Calculated properties

compound  symmetry  theory  closest Ge–Se contact distance [Å]  closest Ag–Se contact distance [Å]  closest Ra–Se contact distance [Å]
orthorhombic Ag2GeRaSe4  #23  r2SCAN+rVV10  2.36  2.57  3.43